{"formula": "HgZnTe2", "sg": "Pmn21", "xc": "r2SCAN and r2SCAN+rVV10", "frequency of the highest polar LO mode [cm⁻¹]": 193}
{"formula": "GeF2", "sg": "P212121", "xc": "r2SCAN and r2SCAN+rVV10", "frequency of the highest polar LO mode [cm⁻¹]": 595}
{"formula": "KCuAlF6", "sg": "Pnma", "xc": "r2SCAN and HSE06", "frequency of the highest polar LO mode [cm⁻¹]": 715}
{"formula": "CsCuO", "sg": "Cmcm", "xc": "r2SCAN and r2SCAN+rVV10", "frequency of the highest polar LO mode [cm⁻¹]": 657}